Calculations on Al3V3N8 (space group R-3m, no. 166) (-4.5% biaxial strain in the (0001) plane) with GGA-PBE yield a strain normal to the (0001) plane of 3.986 %.
Calculations on GeSi2O6 (space group C2, no. 5) with AM05 (remark: doubtful: it includes the strain energy of another functional's geometry) yield an energy of formation of -2.25 eV/atom.
Calculations on CrFeNiCu (space group P4mm, no. 99) with PW91 yield a net moment of 0.75 μB/atom.
With PET-OMat-S (machine-learned potential), we obtain for Pb2MnCuO4 (space group P4/mmm, no. 123) a volume of 15.3 Å³/atom.